Simulation summary

monoclinic SnGe2O6 (C2) by DFT (PBE) → Debye characteristic temperature from elastic data 263.6 K
BaSrTiSnO6 (F-43m) by SevenNet-l3i5 (machine-learned potential) → Debye characteristic temperature from elastic data 537.4 K
rhombohedral lithium tantalum niobium oxide Li2TaNbO6 (R3) by DFT (PBE) → Debye characteristic temperature from elastic data 515.6 K
monoclinic indium gallium scandium nitride InGaScN3 (P2_1) by PET-OMat-S+D3(BJ) (machine-learned potential) → Debye characteristic temperature from elastic data 449.7 K
hexagonal tantalum niobium vanadium nitride Ta2NbV3N6 (P-6) by PET-MAD-S 1.6 (machine-learned potential) → Debye characteristic temperature from elastic data 692.7 K
orthorhombic NiPdGeSi (Pmc2_1) by DFT (PBEsol) → Debye characteristic temperature from elastic data 421.6 K
MoTa2VO8 (Cm) by SevenNet-0 (machine-learned potential) → Debye characteristic temperature from elastic data 335.4 K
cubic Al-Cu compound Al3Cu (Pm-3m) by EAM (force field) → Debye characteristic temperature from elastic data 578.1 K
monoclinic Zr3HfSi3Ge (Pm) by PET-OMAD-S (machine-learned potential) → Debye characteristic temperature from elastic data 433.5 K
rhombohedral Y3Au3SeS5 (R3) by PET-OMat-S (machine-learned potential) → Debye characteristic temperature from elastic data 162.5 K
tetragonal SiGe3 (P-4m2) by SevenNet-l3i5 (machine-learned potential) → Debye characteristic temperature from elastic data 320.1 K
triclinic Na2Cs2SiO4 (P-1) by MACE-MPA-0 (machine-learned potential) → Debye characteristic temperature from elastic data 194.3 K
tetragonal La-Au-Zn compound La2AuZn (P4/mmm) by DFT (PBE) → Debye characteristic temperature from elastic data 177.4 K
Mg3CdH2F6 (C2/m) by SevenNet-0 (machine-learned potential) → Debye characteristic temperature from elastic data 371.0 K
monoclinic AlGaIn2AsP3 (Cm) by GFN1-xTB (tight binding) → Debye characteristic temperature from elastic data 299.1 K
orthorhombic Zn2TeSe (Pmc2_1) by Stillinger-Weber (force field) → Debye characteristic temperature from elastic data 272.4 K
Cd3HgTe4 (P-43m) by PET-MAD-S 1.6 (machine-learned potential) → Debye characteristic temperature from elastic data 117.9 K
orthorhombic yttrium scandium aluminum nitride YSc2AlN4 (Pmmm) by DFT-LDA → Debye characteristic temperature from elastic data 808.2 K
monoclinic Ga2BP3 (Pm) by SevenNet-0+D3(BJ) (machine-learned potential) → Debye characteristic temperature from elastic data 376.4 K
orthorhombic Al2In3As2Sb3 (Imm2) by SevenNet-l3i5 (machine-learned potential) → Debye characteristic temperature from elastic data 202.3 K
MgPbSSe (R3m) by DFT (PBE) → Debye characteristic temperature from elastic data 257.6 K
monoclinic GeSi5P2N6 (Pm) by PET-OMat-S (machine-learned potential) → Debye characteristic temperature from elastic data 655.8 K
WGeSi (Cmcm) by DFT (PBE) → Debye characteristic temperature from elastic data 515.1 K
rhombohedral yttrium scandium indium nitride YScIn2N4 (R-3m) by DFT (PBEsol) → Debye characteristic temperature from elastic data 533.1 K